Task: estimate the HSE06 result for a (1 0 0)-oriented surface of tetragonal Al2Nb3 (space group P4/mbm, tetragonal) (7.0 Å film).
Answer: calculated Eg 0.00 eV

Task: estimate the LDA result for a (1 0 0)-oriented surface of tetragonal NiPt2W (space group I4/mmm, tetragonal) (9.5 Å film).
Answer: E_vac − EF 5.30 eV

Q: What does PBEsol give for a (100)-oriented film of WHfSi (about 10 Å thick, with Ti for the outermost Hf)?
A: The density of states within about 0.2 eV of the Fermi energy is 0.711 states/eV per atom.

Q: What does r2SCAN give for the (100) surface of CaFeNiSi2 (space group I-4m2) (11.6 Å film) (remark: doubtful)?
A: The density of states within about 0.2 eV of the Fermi energy is 0.467 states/eV per atom, the electron spin polarization in an energy window around EF is 17.16 % and the largest local magnetic moment (spin contribution) is 2.478 μB.